ordered LiMgRhIn0.5Ga0.5 (space group P-4m2, tetragonal) by r2SCAN -> E_f -0.51 eV/atom
CuV2(NH3)2O6 (space group P2/c) by r2SCAN+U -> E_f -1.28 eV/atom
Na3Sr3AlP4 (space group P6_3mc, hexagonal) by r2SCAN+rVV10 -> E_f -1.01 eV/atom
Mn3Se2S4 (space group P3m1, trigonal) by r2SCAN+rVV10 -> E_f -0.75 eV/atom
Li2AgGe (space group R-3m) by r2SCAN -> E_f -0.32 eV/atom
LiRuIrSi (space group F-43m, cubic) by r2SCAN -> E_f -0.55 eV/atom
Li6CuB4O10 (space group P-1, triclinic) by r2SCAN+U -> E_f -2.41 eV/atom
Mo2Cr3C2 (space group C2/m, monoclinic) by r2SCAN -> E_f 0.05 eV/atom
RaDyAgTe3 (space group Cmcm, orthorhombic) by r2SCAN+rVV10 -> E_f -1.46 eV/atom
Sc12Ni6Ag (space group Im-3, cubic) by r2SCAN -> E_f -0.31 eV/atom
ScMg4Hf (space group P4/mmm) by r2SCAN -> E_f 0.03 eV/atom
BaCuInF7 (space group C2/c, monoclinic) by r2SCAN -> E_f -2.96 eV/atom
Cu2ZrAl (space group P63/mmc) by r2SCAN -> E_f -0.40 eV/atom
InSe (space group Pnnm, orthorhombic) by r2SCAN+rVV10 -> E_f -0.64 eV/atom; vs measured: InSe (phase not stated): formation enthalpy = -28.2 kcal/mol (298 K, combustion calorimetry)
CeSnOS2 (space group P4/nmm) by r2SCAN -> E_f -1.97 eV/atom
KAgTcBr6 (space group P-31c, trigonal) by r2SCAN+rVV10 -> E_f -0.84 eV/atom
K2Y2PuS6 (space group C2/m) by r2SCAN+rVV10 -> E_f -2.07 eV/atom
La2RuIr3Ge4 (space group P-4m2, tetragonal) by r2SCAN -> E_f -0.83 eV/atom
KCoMoS3 (space group P2_1/m, monoclinic) by r2SCAN -> E_f -0.90 eV/atom
TmCu2In (space group Fm-3m) by r2SCAN -> E_f -0.39 eV/atom
LaNi2Cu10 (space group Fmmm, orthorhombic) by r2SCAN -> E_f -0.06 eV/atom
Cs2Al2O(OH)6 (space group Aea2) by r2SCAN -> E_f -1.90 eV/atom
Ca2MnNbO6 (space group P2_1/m, monoclinic) by r2SCAN+U -> E_f -3.01 eV/atom
K2NpO4(O2) (space group C2/m, monoclinic) by r2SCAN -> E_f -2.01 eV/atom